{"formula": "Ba2WO5", "sg": "#62", "case": "copper incorporated on the tungsten sublattice, substitution level 1/4", "xc": "GGA-PBEsol", "net spin magnetization integrated over the cell [μB]": 1, "maximum local spin moment [μB]": 0.362}
{"formula": "Ba2IrPdIn4", "sg": "#38", "case": "(0 1 0) surface, 6.8 Å thin film", "xc": "GGA-PBEsol", "density of states within about 0.2 eV of the Fermi energy [states/eV per atom]": 0.458}
{"formula": "CdZnS2", "sg": "#33", "case": "(1 1 0) surface, 10.3 Å thin film", "xc": "vdW-DF2", "electron affinity χ [eV]": 4.76}
{"formula": "MoW3", "sg": "#225", "xc": "GGA-PBEsol", "average volume per atom [Å^3/atom]": 15.6}
{"formula": "AuInSn", "sg": "#216", "case": "(1 1 0) surface, 4.7 Å thin film", "xc": "r²SCAN", "remark": "doubtful", "density of states within about 0.2 eV of the Fermi energy [states/eV per atom]": 0.556}
{"formula": "Cu2HgGeSSe3", "sg": "Cm", "case": "(010) surface, 8.0 Å film", "xc": "HSE", "remark": "doubtful: it includes the strain energy of another functional's geometry", "E_surf [J/m2]": 0.37}
{"formula": "Sc2Ni3Zn", "sg": "#194", "case": "(10-10) surface, 8.6 Å thin film", "xc": "GGA-PBEsol", "work function φ [eV]": 3.54}
{"formula": "VCo3Ni4", "sg": "#139", "case": "(1 0 0) surface, 5.2 Å thin film", "xc": "GGA-PBEsol", "remark": "doubtful", "density of states within about 0.2 eV of the Fermi energy [states/eV per atom]": 1.389, "spin polarisation of the electronic states near the Fermi level [%]": -55.76, "maximum local spin moment [μB]": 1.897}
{"formula": "kesterite-type CZTSe", "xc": "mBJ", "theoretical widest band gap in the vicinity of the Fermi level [eV]": 0.652, "theoretical ε(lowest unoccupied) − ε(highest occupied) [eV]": 0.392, "lab value": "band gap = 1.0 eV (tetragonal)"}
{"formula": "Nb8Ni", "sg": "#139", "case": "(1 1 0) surface, 20.3 Å thin film", "xc": "HSEsol", "work function φ [eV]": 4.78}
{"formula": "Mg4Au2Sn", "sg": "#166", "case": "neutral magnesium vacancy defect (11-fold site), supercell size: 28 atoms, reference: pure elements", "xc": "r²SCAN", "formation enthalpy [eV]": 0.91}
{"formula": "PdAu12In6", "sg": "R-3", "case": "(0001) surface, 8.0 Å film", "xc": "r2SCAN+SOC", "E_surf [J/m2]": 0.54}
{"formula": "Fe3Co5", "sg": "#166", "case": "ruthenium incorporated on the cobalt sublattice (next to 8 Co), substitution level 1/20", "xc": "r²SCAN", "density of states within about 0.4 eV of the Fermi energy [states/eV per atom]": 0.642, "spin polarisation of the electronic states near the Fermi level [%]": -54.79, "net spin magnetization integrated over the cell [μB]": 72.37, "maximum local spin moment [μB]": 3.073}
{"formula": "Al7P4As2Sb", "sg": "#160", "case": "neutral arsenic antisite on the aluminum site (site 7 of 7), supercell size: 56 atoms, reference: pure elements", "xc": "r²SCAN", "formation enthalpy [eV]": 2.78}
{"formula": "HfTaZr", "sg": "#156", "xc": "GGA-PBEsol", "density of states within about 0.4 eV of the Fermi energy [states/eV per atom]": 1.331}
{"formula": "HfZrBi", "sg": "#107", "case": "(1 1 0) surface, 7.9 Å thin film", "xc": "r²SCAN", "work function φ [eV]": 3.76}
{"formula": "Y4CSeS2", "sg": "#10", "case": "phosphorus incorporated on the selenium sublattice, 25% P-doped", "xc": "r²SCAN", "a [Å]": 6.729, "unit cell dimension b [Å]": 3.841, "c lattice constant [Å]": 6.807, "average of the 6 shortest interatomic distances from the doping site [Å]": 2.727, "change in cell volume per atom [%]": -0.345}
{"formula": "platinum monoboride", "sg": "#139", "case": "(1 0 0) surface, 5.7 Å thin film", "xc": "r²SCAN", "remark": "doubtful", "density of states within about 0.2 eV of the Fermi energy [states/eV per atom]": 0.240}
{"formula": "Co5Pt6Cu", "sg": "Cmmm", "xc": "GGA-PBEsol", "net spin moment [μB/atom]": 0.96}
{"formula": "Au3TaSe4", "sg": "P-43m", "xc": "HSE", "formation enthalpy [eV per atom]": -0.43}
{"formula": "Ti6O", "sg": "#65", "case": "(0 1 0) surface, 4.1 Å thin film", "xc": "WC", "work function φ [eV]": 2.91}
{"formula": "Cs3SO4F", "sg": "#215", "case": "neutral oxygen vacancy defect, supercell size: 36 atoms, reference: pure elements", "xc": "optPBE-vdW", "remark": "doubtful: it includes the strain energy of another functional's geometry", "formation enthalpy [eV]": 3.03}
{"formula": "BaZn2Sb2", "sg": "P-3m1", "case": "(11-20) surface, 6.8 Å film", "xc": "optB88-vdW", "remark": "doubtful: it includes the strain energy of another functional's geometry", "E_surf [J/m2]": 0.57}
{"formula": "Co2FeSi", "sg": "P4/mmm", "case": "Mn substituting for Fe, 1 in 8", "xc": "GGA-PBEsol", "a [Å]": 3.881, "c lattice constant [Å]": 2.850, "average of the 8 shortest interatomic distances from the doping site [Å]": 2.420, "change in cell volume per atom [%]": 0.219}
{"formula": "ZrTi4Ir", "sg": "#12", "case": "(1 0 0) surface, 16.1 Å thin film", "xc": "BEEF-vdW", "density of states within about 0.2 eV of the Fermi energy [states/eV per atom]": 1.277}
{"formula": "Cu2SiSeTe2", "sg": "#36", "case": "(0 1 0) surface, 3.5 Å thin film", "xc": "HSEsol", "electron affinity χ [eV]": 3.54}
{"formula": "BaCu2S2", "sg": "#62", "case": "(0 0 1) surface, 20.4 Å thin film", "xc": "GGA-PBEsol", "IP [eV]": 2.83}
{"formula": "CsH2N", "case": "(110)-oriented film, thickness: approx. 10 Å, indexing: ordered cell", "xc": "HSE12", "theoretical lowest direct bandgap [eV]": 3.088}
{"formula": "famatinite-type Cu3SbSe4", "case": "sodium incorporated on the antimony sublattice, substitution level 1/4", "xc": "r²SCAN", "energy of substitution [eV]": -0.30}
{"formula": "ScRh6As4", "sg": "#187", "xc": "r2SCAN+rVV10", "density of states within about 0.4 eV of the Fermi energy [states/eV per atom]": 0.507}
{"formula": "ZrWN", "sg": "#129", "xc": "r2SCAN+D3(BJ)-ATM", "density of states within about 0.4 eV of the Fermi energy [states/eV per atom]": 0.854}
{"formula": "MgCu2-type BaPt2", "case": "iron incorporated on the platinum sublattice, substitution level 1/16", "xc": "HSE", "density of states within about 0.4 eV of the Fermi energy [states/eV per atom]": 0.403, "spin polarisation of the electronic states near the Fermi level [%]": -19.88, "net spin magnetization integrated over the cell [μB]": 2.677, "maximum local spin moment [μB]": 3.283}